Calculated properties

Within r2SCAN molecular dynamics, one impact of a neutral 15 eV Ar atom on bare Ru(0001) surface (normal impact on a slab at 0 K, aimed 0.1 Å away from the topmost Ru, with a top Ru atom 0.10 Å off the incident axis and another Ru, 2.0 Å deep, 1.48 Å off it) (remark: not checked against measurements; one trajectory, not a mean) is found to have an Ar kinetic energy after reflection of 4.69 eV, an E_f/Ei of the scattered Ar of 31.2 %, a final polar angle of the scattered Ar atom relative to the surface normal of 8 degrees and a total scattering angle of reflected Ar with respect to the incident beam direction of 172 degrees. gaseous Ga(NCO)3 (name: tris(isocyanato)gallium) was studied in binary-encounter-Bethe (BEB) theory on Hartree-Fock orbitals with an ωB97M-V threshold (remark: not checked against measurements), where its maximum total EI cross section equals 13.8 Å² and its electron kinetic energy at the ionisation cross-section peak (E_peak) equals 98 eV.